Simulation summary

monoclinic Zr5NO2 (C2/c) by DFT-PBEsol → elastic Debye temperature 530.8 K
orthorhombic zirconium molybdenum silicide Zr2MoSi6 (C222) by PET-OMat-S (machine-learned potential) → bulk modulus 140 GPa
YSc5Ni2Zn4 (C2/m) by DFT-PBEsol → density of states within about 0.4 eV of the Fermi level 0.728 states/eV per atom, shear modulus (Hill average) 41.20 GPa, Young's modulus (Hill average) 107.1 GPa, highest zone-centre vibration of the computed cell 251.8 cm⁻¹, energy of mixing from Sc3NiZn2 and Y3NiZn2 in the Cmmm structure 8.723 meV/atom, Poisson's ratio (Hill average) 0.300
monoclinic Cd3Zn2SeTe4 (Cm) by Stillinger-Weber (force field) → volume 30.4 Å³/atom
monoclinic intermetallic Nb2W3Mo6 (100) surface (C2/m), 14.2 Å slab by PET-OMAD-S (machine-learned potential) → surface energy 3.22 J/m2
Al4InAs2Sb3 (Cm) by GW (G0W0@HSE06) → calculated band gap 1.77 eV
In4NP2As (Amm2), neutral O interstitial, 32-atom cell, from the pure elements by DFT-PBEsol → formation energy -1.79 eV
PdSbF6 (Fm-3m), (001) surface, 12.5 Å film by WC (remark: doubtful: this method may have relaxed the cell to another structure than the given one) → density of states within about 0.2 eV of the Fermi level 0.311 states/eV per atom